Calculated properties

When Pt3S2Se2Te2 [P3m1] is calculated with HISS, the DOS near EF (about ±0.2 eV) is 0.253 states/eV per atom. When NiCoHfSi₃ [R3m] (at 4 GPa) is calculated with DFT (r2SCAN), the DOS near EF (about ±0.2 eV) is 0.312 states/eV per atom. When W₅Sc [Cmmm] is calculated with WC, the DOS near EF (about ±0.2 eV) is 0.629 states/eV per atom. We ran DFT (r2SCAN) on ruthenium monosilicide [P4/nmm] (on the lattice of PtSi) and found that its DOS near EF (about ±0.2 eV) is 0.674 states/eV per atom, its mean Fermi speed is 3.789 10⁵ m/s, its spin polarization P close to the Fermi level is 16.85 % and its maximum spin magnetic moment on a single atom is 0.715 μB. When hcp nickel is calculated with DFT (r2SCAN), the DOS near EF (about ±0.2 eV) is 1.493 states/eV per atom, the mean Fermi speed is 2.616 10⁵ m/s, the spin polarization P close to the Fermi level is -80.24 % and the maximum spin magnetic moment on a single atom is 0.729 μB. Experiment gives Ni (fcc, Fm-3m) an ordered moment of 0.6 μB (for Ni, 0 K, neutron diffraction). We ran DFT (r2SCAN) on W₄Ta [R-3m] (+2% biaxial strain in the (11-20) plane) and found that its DOS near EF (about ±0.2 eV) is 0.366 states/eV per atom, its E_strain is 18.17 meV per atom and its average in-plane stress (tensile positive) is 8.916 GPa. We ran TM on Ir₂BaSi₂ [I4/mmm] and found that its DOS near EF (about ±0.2 eV) is 0.254 states/eV per atom. When Cu₄V₃ [P6/mmm] is calculated with DFT (LDA), the DOS near EF (about ±0.2 eV) is 0.628 states/eV per atom. When cubic OsBaO₃ (at 16 GPa) is calculated with DFT (r2SCAN), the DOS near EF (about ±0.2 eV) is 0.746 states/eV per atom. We ran r²SCAN+SOC on TiScP₂ [I4₁/amd] (on the lattice of ScHfP2) and found that its DOS near EF (about ±0.2 eV) is 0.491 states/eV per atom. We ran DFT-PBEsol on SnPd₂Rh [P4/mmm] (on the lattice of RhNi2Sn) and found that its DOS near EF (about ±0.2 eV) is 0.785 states/eV per atom and its mean Fermi speed is 3.309 10⁵ m/s. We ran DFT-PBEsol on NiAs-type titanium arsenide (+1.5% shear strain between [11-20] and [1-100]) and found that its DOS near EF (about ±0.2 eV) is 0.792 states/eV per atom, its mean Fermi speed is 3.017 10⁵ m/s, its intraband plasma frequency ωp (isotropic average) is 3.420 eV, its directionally averaged resistivity–mean free path product is 13.25 10⁻¹⁶ Ω m², its E_strain is 0.638 meV per atom and its shear stress component is 0.807 GPa.